{"formula": "SrAg6F8", "sg": "R-3", "xc": "r2SCAN", "remark": "has imaginary modes", "most negative phonon frequency [cm⁻¹]": -13, "largest phonon frequency in the Brillouin zone [cm⁻¹]": 374}